Simulation summary

| formula | space group | system | method | remark | result |
|---|---|---|---|---|---|
| tetragonal Li<sub>3</sub>MgRe<sub>2</sub>Pd<sub>18</sub> | No. 107 | - | HSE03 | - | calculated band gap 0.00 eV |
| monoclinic HfZrW<sub>2</sub>C<sub>4</sub> | No. 10 | - | HSE06 | - | calculated band gap 0.00 eV |
| tetragonal Ni<sub>8</sub>Si | No. 139 | - | HSE06 | doubtful | E<sub>f</sub> -0.21 eV per atom |
| hexagonal TiS (titanium(II) sulfide) | No. 187 | at 16 GPa | r²SCAN | - | ΔV/V -8.612 % |
| monoclinic C<sub>2</sub>H<sub>3</sub>AuClN | No. 11 | at 1.5 GPa | SevenNet-l3i5+D3(BJ) (machine-learned potential) | - | mean atomic volume 12.4 Å³ per atom |
| tetragonal LiGaSnSe<sub>4</sub> | No. 82 | - | HSE06 | - | mean atomic volume 26.9 Å³ per atom |
| AlB2-type ZrB2 | P6/mmm | +2% uniaxial strain along [0001], other dimensions held | HSE06 | - | mean density of states in a window of roughly ±0.2 eV centred on E<sub>F</sub> 0.081 states/eV per atom; strain energy E<sub>s</sub> 5.797 meV atom⁻¹; uniaxial stress (tension positive) 8.967 GPa |
| orthorhombic Mo<sub>2</sub>RhPt | No. 65 | - | PBEsol+DMFT | - | maximum dynamically screened moment of a d shell in the paramagnetic state 0.133 Bohr magnetons; largest instantaneous d-shell magnetic moment 1.774 Bohr magnetons; quasiparticle mass enhancement factor m*/m<sub>b</sub> 1.128 |
| tetragonal Mn<sub>4</sub>NiAl<sub>5</sub> | No. 123 | -1% biaxial strain in the (100) plane | PET-OMat-S (machine-learned potential) | - | mean atomic volume 12.8 Å³ per atom |
| Ca2NdRuO6 | Fm-3m | - | PBEsol | doubtful; without LO-TO splitting | ω<sub>max</sub>(Γ) 737 cm⁻¹ |
| MgHfRh₄Zn₂ | I4mm | - | MACE-MPA-0 (machine-learned potential) | - | mean atomic volume 14.9 Å³ per atom |
| Sc3CuO | Cmcm | at 1.5 GPa | r²SCAN | - | mean density of states in a window of roughly ±0.2 eV centred on E<sub>F</sub> 0.828 states/eV per atom |